First-principles data

Calculations on Cu3Ag3Sn2 (Pmm2, no. 25) with r2SCAN+rVV10 yield a density of states within about 0.4 eV of the Fermi energy of 0.251 states/eV per atom.

With DFT (r2SCAN), we obtain for Ga_Zn in LaPd4ZnAl2 (R-3m, no. 166) (1 in 4) a density of states within about 0.4 eV of the Fermi energy of 0.427 states/eV per atom.

With DFT (r2SCAN), we obtain for W_Sc in YSc2Pt9 (P4/mmm, no. 123) (1 in 4) a density of states within about 0.4 eV of the Fermi energy of 0.475 states/eV per atom.

Calculations on IrNiSi (P4/nmm, no. 129) with BLYP yield a density of states within about 0.4 eV of the Fermi energy of 0.805 states/eV per atom.